When a surface Ga atom (bonded to 4 O, and to Cl of the adsorbate; 2.1 Å below the adsorbate-free surface's top heavy atom) beside intact adsorbed ZrCl4 on clean amorphous InGaZnO<sub>4</sub> (adsorbed at a surface density of 0.86 × 10¹⁴ per cm²) is calculated with HSE06 ΔSCF on r²SCAN+rVV10 geometries (remark: its lab check passed, but had no case like this; one small patch, and a learned potential made the glass), the Ga 2p3/2 core-level shift with respect to the substrate line is 0.58 eV.